DFT results

Measurements on HfS2 (P-3m1) find a band gap of 1.96 eV (indirect). At the QSGW level, 1T-hafnium disulfide shows a calculated band gap of 2.25 eV.
At the HSE12 level, Al4 Au1 Ca2 Pt5 [Cmmm] shows a calculated band gap of 0.00 eV.